Q: What does RPBE-D3//r2SCAN+rVV10 give for adsorbed HCOOH on Si(111):CH3 with every surface Si site bearing one CH3 (molecularly adsorbed at 0.87 per nm²) (remark: not checked against measurements)?
A: The adsorption energy (negative if bound) is -0.20 eV.

Task: estimate the rev-vdW-DF2//r2SCAN+rVV10 result for AlCl3 adsorbed on α-cristobalite SiO2(101) with 2.4 –OSi(CH3)3 and 2.4 –OH per nm² (molecularly adsorbed at 0.61 per nm²) (remark: not checked against measurements; distant slab atoms move, so it may depend on the cell's size; one of several forms of this termination; counts from the monomer, though the vapour can be largely dimers).
Answer: adsorption energy (negative if bound) -1.35 eV

Task: estimate the HSE06-D3//r2SCAN+rVV10 result for PCl3 adsorbed on fluorinated monoclinic HfO2(-111), with 18.3 F per nm² (coverage 0.76 per nm², intact) (remark: not checked against measurements; the surface is metastable, as it has a lower form).
Answer: adsorption energy (negative if bound) -0.67 eV

Task: estimate the r2SCAN+rVV10 result for SiMe3(OMe) adsorbed on β-Si3N4(0001) with 6.0 F and 6.0 NH per nm² (molecularly adsorbed at 0.67 per nm²) (remark: not checked against measurements).
Answer: adsorption energy (negative if bound) -0.52 eV